r2SCAN gives Mo3ZnSi5 [P6122] an average volume per atom of 13.6 Å3/atom. r2SCAN gives Nb$_4$Pd$_7$Mo$_8$Se$_8$S$_{16}$ [#160] a density of 6.29 g/cm^3, an energy above the convex hull of competing phases of 99 meV atom⁻¹, an E$_{coh}$ per atom of 4.64 eV atom⁻¹ and a DOS at E$_F$ of 0.25 per eV per atom. HSE06 predicts that Cs5Ti4O6F9 [P63/mmc] (no spin) has an average volume per atom of 16.1 Å3/atom. B3LYP gives BeCd$_7$SnSi$_7$As$_{12}$P$_4$ [#1] an average volume per atom of 24.1 Å3/atom. r2SCAN predicts that Ta$_4$Mo$_3$C$_8$ [#139] has a modulus of rigidity of 197 GPa and a Young's modulus (Y) of 486 GPa. r2SCAN predicts that a (121)-oriented surface of chrysoberyl (BeAl$_2$O$_4$) has a surface energy of 2.02 J m-2. r²SCAN+U gives NaLa2FeO6 [P21/c] a heat of formation of -2.66 eV atom⁻¹. r²SCAN+rVV10 gives PbTiI$_6$ [#164] an average volume per atom of 44.6 Å3/atom. r²SCAN+rVV10 gives the (103) surface of Cu2GaBTe4 [I-42m] a surface energy of 0.58 J m-2. r2SCAN gives CsScRu(CN)$_6$ [#216] a magnetic moment of 0.00 μB/atom. r2SCAN predicts that PtZn$_{15}$Sn$_8$Si$_8$P$_{32}$ [#81] has a magnetic moment of 0.00 μB/atom. HSEsol gives Ca3TeSeS [Imm2] a magnetic moment of 0.00 μB/atom. the study of a defect (r²SCAN+rVV10, against HSE06's band edges, with one trapped carrier's self-interaction removed) gives Te on I's site in CsZn3I7 [P3m1] a ΔH$_f$ of the defect at E$_F$ = E$_{VBM}$ + E$_g$/2 in its most favorable growth limit of 0.14 eV. HSE06 gives InAlSiTe$_4$ [#23] a calculated band gap of 1.59 eV. a learned potential, on slabs that it relaxed and DFT didn't predicts that Hf$_2$Tl$_3$BBi$_2$ [#164] has a Wulff-averaged surface energy from slabs optimized by a machine learning interatomic potential without DFT relaxation of 0.60 J m-2, a relative area of the predominant {hkl} family on the equilibrium crystal shape (ECS), from MLIP-optimized slabs without DFT reoptimization of 55 %, a Wulff shape flatness (MLIP-relaxed slabs, no DFT relaxation) of 2.81, an equilibrium morphology elongation (slabs optimised with an ML potential, not with DFT) of 1 and an ECS sphericity from MLFF-relaxed slabs without DFT relaxation of 0.78. r2SCAN gives a (114)-oriented surface of Ba$_3$O(O$_2$)$_2$ [#107] a surface energy of 0.61 J m-2.